- O6PbSn2Sr (space group P42/mcm): DFT-r2SCAN effective mass of electrons 0.45 m0
- NbSeSH (space group R3m), -4.5% uniaxial strain along [11-20]: HSE06+D3 (remark: doubtful) effective mass of electrons 0.61 m0